crystal; symmetry; method; atomic volume [Å³ per atom]
monoclinic Y2CoZn3; No. 8; r2SCAN; 19